DFT results

According to scalar-relativistic Hartree-Fock, a neutral Sr atom interacting with a neutral Mo atom in vacuum (lowest electronic state found, relative to the separated-atom limit) (remark: not checked against measurements) has an interaction energy at a separation of 2.4 Å of 2.560 eV, an interaction energy at a separation of 2.6 Å of 1.586 eV, an interaction energy at a separation of 2.8 Å of 0.954 eV and an interaction energy at a separation of 3 Å of 0.524 eV.

At the scalar-relativistic LDA level, a neutral Cl atom interacting with a neutral Te atom in vacuum (lowest electronic state found, relative to the separated-atom limit) (remark: not checked against measurements) shows an interaction energy at a separation of 2 Å of -2.570 eV and an interaction energy at a separation of 2.2 Å of -3.630 eV.